Calculated properties

Compound	System	Theory	Remark	Result
isolated system of one neutral vanadium atom and one neutral tantalum atom	lowest-energy state found, with respect to the isolated atoms	scalar-relativistic ωB97M-V	not checked against measurements	interaction energy (0.7 Å apart) 639.0 eV; interaction energy (0.8 Å apart) 361.5 eV; interaction energy (0.9 Å apart) 208.0 eV
an isolated pair of neutral S and Ti atoms	lowest electronic state found, relative to the separate atoms	scalar-relativistic LDA	not checked against measurements	interaction energy (0.15 Å apart) 12008.2 eV; interaction energy (0.2 Å apart) 6882.8 eV; interaction energy (0.25 Å apart) 4401.7 eV; interaction energy (0.3 Å apart) 2954.7 eV; interaction energy (0.35 Å apart) 2012.8 eV; interaction energy (0.4 Å apart) 1417.9 eV
isolated system of one neutral cadmium atom and one neutral barium atom	lowest-energy state found, with respect to the isolated atoms	scalar-relativistic ωB97M-V	not checked against measurements	interaction energy (2.4 Å apart) 2.963 eV; interaction energy (2.6 Å apart) 1.842 eV; interaction energy (2.8 Å apart) 1.199 eV; interaction energy (3 Å apart) 0.713 eV; interaction energy (3.25 Å apart) 0.302 eV; interaction energy (3.5 Å apart) 0.087 eV
an isolated pair of neutral N and Si atoms	lowest electronic state found, relative to the separate atoms	scalar-relativistic Hartree-Fock	not checked against measurements	interaction energy (0.4 Å apart) 510.5 eV; interaction energy (0.45 Å apart) 369.6 eV; interaction energy (0.5 Å apart) 274.0 eV; interaction energy (0.6 Å apart) 161.4 eV; interaction energy (0.7 Å apart) 102.5 eV; interaction energy (0.8 Å apart) 67.65 eV
an isolated pair of neutral Li and Ca atoms	lowest electronic state found, relative to the separate atoms	scalar-relativistic LDA	not checked against measurements	interaction energy (2.2 Å apart) 0.725 eV; interaction energy (2.4 Å apart) 0.344 eV; interaction energy (2.6 Å apart) 0.000 eV; interaction energy (2.8 Å apart) -0.273 eV; interaction energy (3 Å apart) -0.419 eV
an isolated pair of neutral P and Cu atoms	lowest electronic state found, relative to the separate atoms	scalar-relativistic MP2	not checked against measurements	interaction energy (1.1 Å apart) 35.34 eV; interaction energy (1.2 Å apart) 21.86 eV; interaction energy (1.3 Å apart) 13.04 eV; interaction energy (1.4 Å apart) 7.243 eV; interaction energy (1.5 Å apart) 3.425 eV; interaction energy (1.6 Å apart) 0.981 eV
isolated system of one neutral iron atom and one neutral molybdenum atom	lowest-energy state found, with respect to the isolated atoms	scalar-relativistic Hartree-Fock	not checked against measurements	interaction energy (2 Å apart) 3.362 eV
an isolated pair of neutral P and Tc atoms	lowest electronic state found, relative to the separate atoms	scalar-relativistic Hartree-Fock	not checked against measurements	interaction energy (1.8 Å apart) 2.646 eV; interaction energy (2 Å apart) 0.614 eV
isolated system of one neutral yttrium atom and one neutral tantalum atom	lowest-energy state found, with respect to the isolated atoms	scalar-relativistic ωB97M-V	not checked against measurements; lacks spin-orbit coupling, which matters here	interaction energy (1.8 Å apart) 4.039 eV; interaction energy (2 Å apart) 0.413 eV; interaction energy (2.2 Å apart) -0.676 eV
isolated system of one neutral vanadium atom and one neutral chromium atom	lowest-energy state found, with respect to the isolated atoms	scalar-relativistic r2SCAN	not checked against measurements	interaction energy (0.2 Å apart) 10327.4 eV; interaction energy (0.25 Å apart) 6376.1 eV; interaction energy (0.3 Å apart) 4085.3 eV; interaction energy (0.35 Å apart) 2732.6 eV; interaction energy (0.4 Å apart) 1909.6 eV; interaction energy (0.45 Å apart) 1388.5 eV
isolated system of one neutral oxygen atom and one neutral krypton atom	lowest-energy state found, with respect to the isolated atoms	scalar-relativistic Hartree-Fock	not checked against measurements	interaction energy (0.45 Å apart) 829.0 eV; interaction energy (0.5 Å apart) 615.9 eV; interaction energy (0.6 Å apart) 361.8 eV; interaction energy (0.7 Å apart) 218.5 eV; interaction energy (0.8 Å apart) 130.0 eV; interaction energy (0.9 Å apart) 76.49 eV
isolated system of one neutral aluminum atom and one neutral arsenic atom	lowest-energy state found, with respect to the isolated atoms	scalar-relativistic PBE0	not checked against measurements	interaction energy (0.5 Å apart) 861.8 eV; interaction energy (0.6 Å apart) 500.1 eV; interaction energy (0.7 Å apart) 288.1 eV; interaction energy (0.8 Å apart) 170.9 eV; interaction energy (0.9 Å apart) 106.2 eV; interaction energy (1 Å apart) 68.75 eV
isolated system of one neutral manganese atom and one neutral gold atom	lowest-energy state found, with respect to the isolated atoms	scalar-relativistic LDA	not checked against measurements	interaction energy (0.3 Å apart) 10808.0 eV; interaction energy (0.35 Å apart) 7163.6 eV; interaction energy (0.4 Å apart) 4861.6 eV; interaction energy (0.45 Å apart) 3411.2 eV; interaction energy (0.5 Å apart) 2461.3 eV; interaction energy (0.6 Å apart) 1335.7 eV
isolated system of one neutral barium atom and one neutral mercury atom	lowest-energy state found, with respect to the isolated atoms	scalar-relativistic MP2	not checked against measurements	interaction energy (1.1 Å apart) 238.3 eV; interaction energy (1.2 Å apart) 155.5 eV; interaction energy (1.3 Å apart) 103.4 eV; interaction energy (1.4 Å apart) 69.86 eV; interaction energy (1.5 Å apart) 47.87 eV; interaction energy (1.6 Å apart) 33.21 eV
isolated system of one neutral lutetium atom and one neutral gold atom	lowest-energy state found, with respect to the isolated atoms	scalar-relativistic CCSD(T)	not checked against measurements	interaction energy (0.45 Å apart) 7440.9 eV; interaction energy (0.9 Å apart) 482.1 eV; interaction energy (1 Å apart) 290.6 eV; interaction energy (1.1 Å apart) 179.3 eV; interaction energy (1.2 Å apart) 112.4 eV; interaction energy (1.3 Å apart) 71.25 eV
an isolated pair of neutral Ge and Re atoms	lowest electronic state found, relative to the separate atoms	scalar-relativistic Hartree-Fock	not checked against measurements; lacks spin-orbit coupling, which matters here	interaction energy (1 Å apart) 185.0 eV; interaction energy (1.1 Å apart) 118.9 eV; interaction energy (1.2 Å apart) 77.93 eV; interaction energy (1.3 Å apart) 51.08 eV; interaction energy (1.4 Å apart) 33.63 eV; interaction energy (1.5 Å apart) 21.99 eV
isolated system of one neutral beryllium atom and one neutral niobium atom	lowest-energy state found, with respect to the isolated atoms	scalar-relativistic PBE0	not checked against measurements	interaction energy (0.8 Å apart) 84.90 eV; interaction energy (0.9 Å apart) 52.60 eV; interaction energy (1 Å apart) 32.51 eV; interaction energy (1.1 Å apart) 20.29 eV; interaction energy (1.2 Å apart) 13.01 eV; interaction energy (1.3 Å apart) 8.717 eV
isolated system of one neutral nickel atom and one neutral selenium atom	lowest-energy state found, with respect to the isolated atoms	scalar-relativistic MP2	not checked against measurements	interaction energy (1.3 Å apart) 18.95 eV; interaction energy (1.4 Å apart) 10.15 eV; interaction energy (1.5 Å apart) 4.727 eV; interaction energy (1.6 Å apart) 1.678 eV
isolated system of one neutral scandium atom and one neutral strontium atom	lowest-energy state found, with respect to the isolated atoms	scalar-relativistic Hartree-Fock	not checked against measurements	interaction energy (1.2 Å apart) 68.14 eV; interaction energy (1.3 Å apart) 48.13 eV; interaction energy (1.4 Å apart) 34.58 eV; interaction energy (1.5 Å apart) 25.12 eV; interaction energy (1.6 Å apart) 18.34 eV; interaction energy (1.8 Å apart) 10.11 eV
isolated system of one neutral arsenic atom and one neutral platinum atom	lowest-energy state found, with respect to the isolated atoms	scalar-relativistic ωB97M-V	not checked against measurements; lacks spin-orbit coupling, which matters here	interaction energy (1.1 Å apart) 126.8 eV; interaction energy (1.2 Å apart) 77.89 eV; interaction energy (1.3 Å apart) 47.08 eV; interaction energy (1.4 Å apart) 27.68 eV; interaction energy (1.5 Å apart) 15.38 eV; interaction energy (1.6 Å apart) 7.616 eV
isolated system of one neutral silicon atom and one neutral germanium atom	lowest-energy state found, with respect to the isolated atoms	scalar-relativistic ωB97M-V	not checked against measurements	interaction energy (1.8 Å apart) -0.659 eV; interaction energy (2 Å apart) -2.363 eV
an isolated pair of neutral K and Sb atoms	lowest electronic state found, relative to the separate atoms	scalar-relativistic r2SCAN	not checked against measurements	interaction energy (1.2 Å apart) 79.71 eV; interaction energy (1.3 Å apart) 54.72 eV; interaction energy (1.4 Å apart) 37.49 eV; interaction energy (1.5 Å apart) 25.73 eV; interaction energy (1.6 Å apart) 17.76 eV; interaction energy (1.8 Å apart) 8.651 eV
isolated system of one neutral boron atom and one neutral iron atom	lowest-energy state found, with respect to the isolated atoms	scalar-relativistic r2SCAN	not checked against measurements	interaction energy (0.35 Å apart) 756.8 eV; interaction energy (0.4 Å apart) 539.6 eV; interaction energy (0.45 Å apart) 395.1 eV; interaction energy (0.5 Å apart) 292.0 eV; interaction energy (0.6 Å apart) 158.7 eV; interaction energy (0.7 Å apart) 86.51 eV
an isolated pair of neutral N and Se atoms	lowest electronic state found, relative to the separate atoms	scalar-relativistic Hartree-Fock	not checked against measurements	interaction energy (0.9 Å apart) 66.34 eV; interaction energy (1 Å apart) 38.16 eV; interaction energy (1.1 Å apart) 20.94 eV; interaction energy (1.2 Å apart) 10.78 eV; interaction energy (1.3 Å apart) 5.022 eV; interaction energy (1.4 Å apart) 1.962 eV
isolated system of one neutral chlorine atom and one neutral palladium atom	lowest-energy state found, with respect to the isolated atoms	scalar-relativistic PBE0	not checked against measurements	interaction energy (2 Å apart) -2.470 eV
isolated system of one neutral ruthenium atom and one neutral cadmium atom	lowest-energy state found, with respect to the isolated atoms	scalar-relativistic r2SCAN	not checked against measurements	interaction energy (1.4 Å apart) 41.54 eV; interaction energy (1.5 Å apart) 27.59 eV; interaction energy (1.6 Å apart) 18.27 eV; interaction energy (1.8 Å apart) 7.275 eV; interaction energy (2 Å apart) 2.510 eV; interaction energy (2.2 Å apart) 0.578 eV
an isolated pair of neutral He and Pd atoms	lowest electronic state found, relative to the separate atoms	scalar-relativistic LDA	not checked against measurements	interaction energy (0.7 Å apart) 64.07 eV; interaction energy (0.8 Å apart) 37.76 eV; interaction energy (0.9 Å apart) 22.31 eV; interaction energy (1 Å apart) 12.98 eV; interaction energy (1.1 Å apart) 7.323 eV; interaction energy (1.2 Å apart) 3.931 eV
isolated system of one neutral strontium atom and one neutral lutetium atom	lowest-energy state found, with respect to the isolated atoms	scalar-relativistic r2SCAN	not checked against measurements	interaction energy (1.4 Å apart) 43.09 eV; interaction energy (1.5 Å apart) 29.58 eV; interaction energy (1.6 Å apart) 20.42 eV; interaction energy (1.8 Å apart) 9.983 eV; interaction energy (2 Å apart) 5.133 eV; interaction energy (2.2 Å apart) 2.561 eV
isolated system of one neutral vanadium atom and one neutral lanthanum atom	lowest-energy state found, with respect to the isolated atoms	scalar-relativistic LDA	not checked against measurements	interaction energy (0.7 Å apart) 615.9 eV; interaction energy (0.8 Å apart) 381.3 eV; interaction energy (0.9 Å apart) 236.2 eV; interaction energy (1 Å apart) 144.2 eV; interaction energy (1.1 Å apart) 89.85 eV; interaction energy (1.2 Å apart) 56.60 eV
isolated system of one neutral osmium atom and one neutral lead atom	lowest-energy state found, with respect to the isolated atoms	scalar-relativistic MP2	not checked against measurements; lacks spin-orbit coupling, which matters here	interaction energy (2 Å apart) 1.466 eV; interaction energy (2.2 Å apart) -1.525 eV
isolated system of one neutral sodium atom and one neutral phosphorus atom	lowest-energy state found, with respect to the isolated atoms	scalar-relativistic CCSD(T)	not checked against measurements	interaction energy (1.4 Å apart) 10.27 eV; interaction energy (1.5 Å apart) 7.573 eV; interaction energy (1.6 Å apart) 5.589 eV; interaction energy (1.8 Å apart) 2.483 eV; interaction energy (2 Å apart) 0.634 eV; interaction energy (2.2 Å apart) -0.499 eV
isolated system of one neutral helium atom and one neutral lutetium atom	lowest-energy state found, with respect to the isolated atoms	scalar-relativistic PBE0	not checked against measurements	interaction energy (1.4 Å apart) 4.497 eV; interaction energy (1.5 Å apart) 3.008 eV; interaction energy (1.6 Å apart) 2.039 eV; interaction energy (1.8 Å apart) 1.012 eV; interaction energy (2 Å apart) 0.578 eV; interaction energy (2.2 Å apart) 0.373 eV